Calculations on rhombohedral SrInB₂O₆ (R3̄) with PBEsol yield a lattice parameter a of 4.992 Å, a c-axis length of 17.20 Å, a ρ_calc of 4.295 g cm⁻³ and an average nearest-neighbor distance ⟨dNN⟩ of 1.564 Å.